Crystal  Symmetry  Theory  Relative energy E$_{rel}$ (reference: P213 structure) [meV per atom]
CsCl-type CoSi  Pm-3m  MACE-MPA-0 (machine-learned potential)  175.7